First-principles data

| compound | space group | functional | result |
|---|---|---|---|
| marcasite-type CoAs2 | - | DFT (r2SCAN) | electric field gradient V_zz at Co -2.77 ×10²¹ V/m²; (V_xx − V_yy)/V_zz at the Co site 0.81; Co quadrupolar coupling constant C_Q (absolute value) 28.2 MHz; highest Co NQR frequency 5.61 MHz; electric field gradient V_zz at As -15.0 ×10²¹ V/m²; (V_xx − V_yy)/V_zz at the As site 0.26 |
| monoclinic thallium calcium copper chloride TlCaCuCl4 | P21/m | r²SCAN+rVV10 | electric field gradient V_zz at Cu 2.73 ×10²¹ V/m²; (V_xx − V_yy)/V_zz at the Cu site 0.42; Cu quadrupolar coupling constant C_Q (absolute value) 14.5 MHz; highest Cu NQR frequency 7.49 MHz |
| monoclinic C13H19ClO3 | P21 | r²SCAN+rVV10 | electric field gradient V_zz at Cl 34.4 ×10²¹ V/m²; (V_xx − V_yy)/V_zz at the Cl site 0.03; Cl quadrupolar coupling constant C_Q (absolute value) 67.9 MHz; highest Cl NQR frequency 33.9 MHz |
| tetragonal MgFeSi4O10 | P4/ncc | r²SCAN+U | electric field gradient V_zz at Mg 0.64 ×10²¹ V/m²; (V_xx − V_yy)/V_zz at the Mg site 0.00; Mg quadrupolar coupling constant C_Q (absolute value) 3.06 MHz; highest Mg NQR frequency 0.918 MHz; electric field gradient V_zz at Fe -1.82 ×10²¹ V/m²; (V_xx − V_yy)/V_zz at the Fe site 0.00 |